Simulation summary

V3CoNi2 (P4/mmm), (110) surface, 8.9 Å film by HISS → density of states within about 0.2 eV of the Fermi level 0.638 states/eV per atom